PBEsol predicts that orthorhombic ordered Ta0.5Nb0.5As0.5P0.5 (010) in Imm2 (5.1 Å slab) has an E_vac − E_F of 4.51 eV.
PBE+D3(BJ) predicts that tetragonal Ca2CuO2Br2 in I4/mmm has an electronic DOS in a window of about ±0.2 eV centered on the Fermi energy of 0.126 states/eV per atom.